Calculated properties

[r²SCAN+rVV10] clean (110)-oriented RuO2 surface, reaction HfCl4 → HfCl3* + Cl*, in-plane cell area 1.18 nm² (remark: r2SCAN+rVV10's magnetism here may be an artefact): dTS(Hf–Cl) of the bond cleaved in the reaction = 2.70 angstrom, lower limit of the transition-state imaginary frequency = 82 cm⁻¹, zero-point vibrational energy (ZPVE) correction to the transition-state energy vs separated reactants = 0.02 eV